clinopyroxene NaInGe2O6 by DD-r2SCANH with spin-orbit coupling -> bandgap difference (lowest direct − fundamental, DD-r2SCANH) 0.26 eV